DFT results

Formula & Symmetry & Method & ħω_p [eV] & Root-mean-square Fermi velocity [×10⁵ m/s] & ρλ [×10⁻¹⁶ Ω m²] & Minimum plasma energy ħω_p [eV] & Maximum plasma frequency [eV] & ρλ along the most favorable axis [×10⁻¹⁶ Ω m²] \\
\hline
Ir$_2$RhY$_3$ & P4/mmm & r2SCAN & 3.90 & 6.35 & 23.5 & 3.84 & 3.93 & 22.8 \\
AgPt$_2$IrBa$_8$ & P2/m & r2SCAN & 1.59 & 3.54 & 72.2 & 1.49 & 1.67 & 63.5 \\
Bi$_2$ZnLa & I4/mmm & r2SCAN+rVV10 & 4.35 & 7.26 & 21.5 & 1.62 & 5.20 & 15.4 \\
RhMg$_6$Sb$_2$ & P-62m & r2SCAN & 4.18 & 6.46 & 18.9 & 4.17 & 4.18 & 18.3 \\